Simulation summary

[r2SCAN+D3(BJ)] triclinic Pd8PtAs2 [P-1, #2]: density of states within about 0.4 eV of the Fermi level = 0.641 states/eV per atom
[GGA-PBEsol] monoclinic Au6Pd3Mn2 [C2/m, #12]: mean distance from Au to its 12 nearest neighbours = 2.815 Å